First-principles data

r²SCAN+U run on ScAlV2O6 (P1) finished: electron DOS effective mass = 8.1 m_e, Nc at 300 K = 5.7e+20 cm⁻³, splitting between the lowest CB and the next like-spin CB = 0.19 eV, energy distance to the bottom of the conduction band of opposite spin = 0.95 eV, hole effective mass mh* = 6.1 m_e, mdh* = 7.9 m_e
r²SCAN+U run on Ba2FeScO5 (P21/m, #11) finished: Ba 5p electron count per atom (filled states) = 5.9, occupied Ba 5p band center relative to the valence band maximum = -11.15 eV, Fe 3d electron count per atom (filled states) = 5.8, occupied Fe 3d band center relative to the valence band maximum = -5.00 eV, Sc 3d electron count per atom (filled states) = 1.2, occupied Sc 3d band center relative to the valence band maximum = -2.49 eV